Simulation summary

| formula | system | method | remark | result |
|---|---|---|---|---|
| SiMe2(NMe2)2 adsorbed on TiN(111), with a full layer of O in the places of the next N, and H on one O in three | coverage 1.08 per nm², intact | r2SCAN+rVV10 | not checked against measurements; an idealized termination; at best metastable, as a reacted form is lower in r2SCAN+rVV10 | binding energy to the surface (negative if bound) -1.20 eV |
| NH3* on Ru(0001) at an acac precoverage of 1.9 nm⁻² | 1.59 nm² cell, acac: acetylacetonate | optB88-vdW//rev-vdW-DF2 | the same calculation in rev-vdW-DF2 missed its lab check on clean surfaces | ΔE_ads (negative for stable adsorption) -1.60 eV |
| N* on clean Cu(100) | adsorbate surface density 0.99 × 10¹⁸ m⁻² | RPA@PBEsol//r2SCAN+rVV10 | - | binding energy to the surface (negative if bound) -4.22 eV |
| SiMe2(NMe2)2 adsorbed on bare β-Ga2O3(010) | molecular adsorbate, areal density 0.73 nm⁻² | rev-vdW-DF2//r2SCAN+rVV10 | not checked against measurements; the surface is metastable, as it has a lower form; at best metastable, as a reacted form is lower in r2SCAN+rVV10 | binding energy to the surface (negative if bound) -2.29 eV |
| CH3I adsorbed on Si-terminated MnP-type RhSi(011) (axes b < a < c) | - | optB88-vdW//rev-vdW-DF2 | the same calculation in rev-vdW-DF2 missed its lab check | ΔE_ads (negative for stable adsorption) -0.71 eV; formation energy E_f with respect to gaseous CH4, HI and H2 -0.08 eV |
| OH adsorbate on a substrate-free WSe2 monolayer | molecular adsorbate, areal density 0.66 nm⁻² | r2SCAN+rVV10 | not checked against measurements | binding energy to the surface (negative if bound) -0.54 eV |
| C2H4 adsorbed on hydroxylated α-Al2O3(0001) with 15.3 × 10¹⁴ bridging OH per cm² | molecular adsorbate, areal density 0.73 nm⁻² | r2SCAN+rVV10 | not checked against measurements | binding energy to the surface (negative if bound) -0.32 eV |
| acetylacetone (enol) adsorbed on bare monoclinic HfO2(-111) | molecular adsorbate, areal density 0.76 nm⁻² | RPA@PBEsol//r2SCAN+rVV10 | not checked against measurements; at best metastable, as a reacted form is lower in r2SCAN+rVV10 | binding energy to the surface (negative if bound) -2.04 eV |
| MeOH adsorbed on bare CoSi2(111), ending in a Si-Co-Si trilayer | molecular adsorbate, areal density 0.91 nm⁻² | RPBE | not checked against measurements | binding energy to the surface (negative if bound) -0.13 eV |
| H* on clean Al(111) | adsorbate surface density 0.91 × 10¹⁸ m⁻² | r2SCAN+rVV10 | this method missed its lab check | binding energy to the surface (negative if bound) -2.15 eV; binding energy relative to ½ H2 (negative = more stable than ½ H2) 0.19 eV |
| N2 over Mo(110) half covered by a (2×1) O adlayer in threefold hollows | molecular adsorbate, areal density 0.89 nm⁻² | vdW-DF2 | not checked against measurements | binding energy to the surface (negative if bound) -0.12 eV |
| pyridine adsorbed on bare GaN(10-10) | molecular adsorbate, areal density 1.01 nm⁻² | RPBE-D3//r2SCAN+rVV10 | not checked against measurements | binding energy to the surface (negative if bound) -1.44 eV |
| RuCp2 adsorbed on fluorinated anatase TiO2(101), with 5.2 terminal F and 5.2 bridging F per nm² | molecular adsorbate, areal density 0.86 nm⁻² | HSE06-D3//r2SCAN+rVV10 | not checked against measurements; the program warned about an electronic state; the gap nearly closes, so it's sensitive to the cell and method | binding energy to the surface (negative if bound) -0.68 eV |
| HCl on fluorinated bixbyite In2O3(111) (3.4 bridging F/nm²) | molecular adsorbate, areal density 0.56 nm⁻² | RPBE-D3//r2SCAN+rVV10 | not checked against measurements; at best metastable, as a reacted form is lower in r2SCAN+rVV10 | binding energy to the surface (negative if bound) -0.10 eV |
| HfCl4 on clean IrO2(110) | molecular adsorbate, areal density 0.83 nm⁻² | rev-vdW-DF2 | the same calculation in r2SCAN+rVV10 missed its lab check; partly dissociated, with a bond stretched by over 18%; the thin slab distorts; at best metastable, as a reacted form is lower in r2SCAN+rVV10 | binding energy to the surface (negative if bound) -3.87 eV |
| SiMe3(OEt) adsorbed on amorphous SiO2 with 4.1 OH per nm² | molecular adsorbate, areal density 0.69 nm⁻² | r2SCAN+rVV10 in VASP | this method missed its lab check; one small patch, and a learned potential made the glass; the surface is metastable, as it has a lower form | binding energy to the surface (negative if bound) -1.03 eV |
| MeNH2 adsorbed on bare Ge(100), with buckled dimers (p(2×2)) | molecular adsorbate, areal density 0.78 nm⁻² | rev-vdW-DF2//r2SCAN+rVV10 | the same calculation in r2SCAN+rVV10 missed its lab check | binding energy to the surface (negative if bound) -1.24 eV |
| MeSH adsorbed on bare NiAl(110) | molecular adsorbate, areal density 1.08 nm⁻² | r2SCAN+rVV10 | this method missed its lab check | binding energy to the surface (negative if bound) -0.77 eV |
| ZnCl2 adsorbed on the hydroxylated (10-10) surface of wurtzite ZnO carrying 3.0 terminal OH, 3.0 bridging OH and 3.0 H2O per nm² | molecular adsorbate, areal density 0.75 nm⁻² | HSE06-D3//r2SCAN+rVV10 | not checked against measurements; a bond of the surface opens | binding energy to the surface (negative if bound) -2.21 eV |
| MeOH adsorbed on 4H-SiC(0001), with one H on each top Si atom | molecular adsorbate, areal density 1.02 nm⁻² | rev-vdW-DF2//r2SCAN+rVV10 | not checked against measurements | binding energy to the surface (negative if bound) -0.16 eV |
| AlMe3 adsorbed on amorphous Si3N4 with 4.3 F and 4.3 NH per nm² | molecular adsorbate, areal density 0.86 nm⁻² | CCSD(T)-corrected RPA+rSE//r2SCAN+rVV10 | not checked against measurements; one small patch, and a learned potential made the glass; counts from the monomer, though the vapour can be largely dimers; the surface is metastable, as it has a lower form | binding energy to the surface (negative if bound) -0.99 eV |
| CH3 adsorbed on Al-terminated θ-CuAl2(001) precovered with 8.2 CH3 per nm² | 1.46 nm² surface supercell | RPBE//rev-vdW-DF2 | the same calculation in rev-vdW-DF2 missed its lab check on clean surfaces; the surface itself rearranges; the layer rearranges into a higher form than its reference, and a lower one may exist | ΔE_ads (negative for stable adsorption) -0.41 eV; change in E_ads with respect to the pristine surface (positive = less strongly bound) 1.54 eV |
| O2 adsorbed on Si0.5Ge0.5(100), with OH on each dimer's Si and H on its Ge, on alternate sides of the row | coverage 0.82 per nm², intact | rev-vdW-DF2//r2SCAN+rVV10 | not checked against measurements; the gap nearly closes, so it's sensitive to the cell and method; one random arrangement of the alloy; at best metastable, as a reacted form is lower in r2SCAN+rVV10; a bond of the surface opens | binding energy to the surface (negative if bound) -0.80 eV |
| NH3 adsorbed on θ-TaN(0001), with a full layer of NH in the places of the next N | coverage 1.12 per nm², intact | rev-vdW-DF2 | not checked against measurements; an idealized termination | binding energy to the surface (negative if bound) -0.19 eV |
| CpH adsorbed on Si-terminated Mo3Si(110) | - | r2SCAN+rVV10//rev-vdW-DF2 | the same calculation in rev-vdW-DF2 missed its lab check | ΔE_ads (negative for stable adsorption) -1.42 eV; energy of formation from CH4(g) and H2(g) 5.35 eV |
| benzene adsorbed on Si(100)-(2×1), with one OH and one H on each dimer, and every OH on the same side of the row | molecular adsorbate, areal density 0.85 nm⁻² | r2SCAN+rVV10 | not checked against measurements | binding energy to the surface (negative if bound) -0.41 eV |
| Si(nPr)Cl3 adsorbed on bare Cu2O(111) | molecular adsorbate, areal density 0.81 nm⁻² | ωB97M-V//r2SCAN+rVV10 | not checked against measurements; at best metastable, as a reacted form is lower in r2SCAN+rVV10 | binding energy to the surface (negative if bound) -1.24 eV |
| CO2/NiSi(010) adsorption system, bare substrate, Pnma axes with b < a and b < c | molecular adsorbate, areal density 0.89 nm⁻² | rev-vdW-DF2 | not checked against measurements; may include a relaxation of the slab itself; the thin slab distorts; the surface is metastable, as it has a lower form | binding energy to the surface (negative if bound) -1.07 eV |
| AlH2(N(CH3)2) adsorbed at the Al/Co-terminated (110) face of CoAl | - | RPBE//rev-vdW-DF2 | the same calculation in rev-vdW-DF2 missed its lab check | ΔE_ads (negative for stable adsorption) -2.87 eV; ΔEf [Al(s), CH4(g), NH3(g), H2(g) reference] -0.10 eV |
| Ta(CH3O)5 on Si-terminated TaSi2(10-12) | - | RPBE//rev-vdW-DF2 | the same calculation in rev-vdW-DF2 missed its lab check | ΔE_ads (negative for stable adsorption) 0.84 eV; ΔEf [Ta(s), CH4(g), H2O(g), H2(g) reference] 4.09 eV |
| N2/t-WSi2(112) (Si-terminated) | - | r2SCAN+rVV10//rev-vdW-DF2 | the same calculation in rev-vdW-DF2 missed its lab check | ΔE_ads (negative for stable adsorption) -0.13 eV; energy of formation from NH3(g) and H2(g) 1.86 eV |
| adsorbed BH3 on W(110) | - | RPBE//rev-vdW-DF2 | the same calculation in rev-vdW-DF2 missed its lab check | ΔE_ads (negative for stable adsorption) -2.64 eV |